{"formula": "the reaction CH3OH* → CH2OH* + H* on Rh(211) precovered with 5.6 Cl per nm²", "case": "1.07 nm² cell", "xc": "harmonic transition-state theory on r²SCAN+rVV10//rev-vdW-DF2", "remark": "the same calculation in rev-vdW-DF2 missed its lab check on clean surfaces' barriers; the barrier may be too high, as the path starts above the reactants' lowest state; the slab's lower magnetic state isn't used", "log₁₀ of the forward rate constant kf (s⁻¹) at 200 °C": 5.6, "log₁₀ of the forward rate constant kf (s⁻¹) at 300 °C": 6.8, "log₁₀ of the forward rate constant kf (s⁻¹) at 400 °C": 7.7, "log10 kb (s⁻¹ per site, unit coverages) at 300 °C": 8.5}
{"formula": "O-transfer step from adsorbed CH3CO to the Ir(100) surface, CH3CO* → CH3C* + O*", "xc": "harmonic transition-state theory on rev-vdW-DF2", "remark": "this method missed its lab check on barriers", "log₁₀ of the forward rate constant kf (s⁻¹) at 200 °C": 7.4, "log₁₀ of the forward rate constant kf (s⁻¹) at 300 °C": 8.4, "log₁₀ of the forward rate constant kf (s⁻¹) at 400 °C": 9.1, "log10 kb (s⁻¹ per site, unit coverages) at 300 °C": 6.2}
{"formula": "dissociation of adsorbed HCOOH into adsorbed COOH and H on PF3-precovered Mo(110) (3.6 PF3 per nm²)", "case": "simulation cell of 1.12 nm² in the surface plane", "xc": "harmonic transition-state theory on rev-vdW-DF2", "remark": "this method missed its lab check on clean surfaces' barriers", "log₁₀ of the forward rate constant kf (s⁻¹) at 200 °C": 10.4, "log₁₀ of the forward rate constant kf (s⁻¹) at 300 °C": 11.0, "log₁₀ of the forward rate constant kf (s⁻¹) at 400 °C": 11.5, "log10 kb (s⁻¹ per site, unit coverages) at 300 °C": 5.7}
{"formula": "reaction chd* → cyclo[CH2CHCHCHCHCH]* + H* on Ru(0001) precovered with 1.9 chd per nm²", "case": "1.59 nm² cell, chd: 1,3-cyclohexadiene", "xc": "harmonic transition-state theory on optB88-vdW//rev-vdW-DF2", "remark": "the same calculation in rev-vdW-DF2 missed its lab check on clean surfaces' barriers; may be too fast, as any rise to the separated fragments isn't counted", "log₁₀ of the forward rate constant kf (s⁻¹) at 200 °C": 12.6, "log₁₀ of the forward rate constant kf (s⁻¹) at 300 °C": 12.7, "log₁₀ of the forward rate constant kf (s⁻¹) at 400 °C": 12.8}